TiSiCO6 in P2
functional: r2SCAN meta-GGA
remark: doubtful: it includes the strain energy of another functional's geometry
excess enthalpy over a mechanical mixture of C222 TiSi$_{2}$O$_{6}$ and C222 TiC$_{2}$O$_{6}$: -1.155 meV atom⁻¹